First-principles data

Compound	Symmetry	Theory	Mean atomic volume [Å^3/atom]
MgAg6Sn	P-6m2	r2SCAN+rVV10	17.9
LuCuO₃	Pnma	r2SCAN+U	10.9